DFT results

| Compound | Symmetry | System | Functional | Remark | Result |
|---|---|---|---|---|---|
| SrSnS3 | Pnma | (101) surface, ending in S over Sr | r2SCAN | - | outer atoms move out from slab middle (S) 0.00 Å |
| NdCuS<sub>2</sub> | P2<sub>1</sub>/c, #14 | sulfur-site vacancy (V<sub>S</sub>), 4e (0.41, 0.12, 0.72), under optimal growth conditions for forming this defect | r2SCAN with HSE06 band edges | - | formation energy with Fermi level in mid gap 2.65 eV |
| LaAlO<sub>3</sub> | - | interstitial silver (Ag<sub>i</sub>) diffusion, rhombohedral, charge state +1 | HSE06 | this method missed its lab check | migration barrier (in all three dimensions) 1.18 eV |
| Y<sub>2</sub>TeSe<sub>2</sub> | Immm, #71 | fluorine incorporated on the tellurium sublattice (F<sub>Te</sub>), in the growth regime where the defect forms most readily | r2SCAN+rVV10 with HSE06 band edges | - | formation energy with Fermi level at valence band top (charge +1) 0.10 eV; formation energy with Fermi level at valence band top (charge 0) 2.21 eV |
| Mg<sub>3</sub>CdTe<sub>4</sub> | P-43m, #215 | cadmium-on-tellurium antisite (Cd<sub>Te</sub>), in the growth regime where the defect forms most readily | r2SCAN+rVV10 with HSE06 band edges | - | formation energy with Fermi level in mid gap 2.88 eV |
| Sr2Cu6P5 | I4/mmm | (101) surface, ending in Cu over P, P, Cu and Sr | r2SCAN | - | surface energy 0.94 J/m² |
| Bi<sub>2</sub>Mo<sub>3</sub>O<sub>12</sub> | P2<sub>1</sub>/c, #14 | lead incorporated on the bismuth sublattice (Pb<sub>Bi</sub>), atomic position 4e: 0.09, 0.13, 0.42 | HSE06 | - | transition level above valence band (+1/-1) 0.84 eV; transition level below conduction band (+1/-1) 2.84 eV |
| BeSiAsP | I2<sub>1</sub>2<sub>1</sub>2<sub>1</sub>, #24 | arsenic-site vacancy (V<sub>As</sub>) | r2SCAN with HSE06 band edges | - | emission width at 300 K (hole capture at charge 0) 0.24 eV |